First-principles data

Si(111) covered by 1 ML H (one per top Si atom), etch step (*Si)3SiH + HF(g) + H2O(g) → (*Si)3SiF + H2(g) + H2O(g) (HF replacing H, with H2O as the proton's relay), 1.15 nm² supercell; r2SCAN+rVV10; ω_imag at the TS, lower bound on its absolute value: 427 1/cm
hydroxylated (101) surface of α-cristobalite SiO2, 4.9 OH nm⁻², all single silanols, reaction O-AlMeCl* + NH3 → O-AlCl(NH2)* + CH4 (co-reactant's ligand exchange; following O-H* + AlMe2Cl → O-AlMeCl* + CH4; the grafted Al is bonded to one O and one OH of the surface), 1.63 nm² supercell; r2SCAN+rVV10 (remark: the saddle covers only part of the step); νi(TS), lower bound: 538 1/cm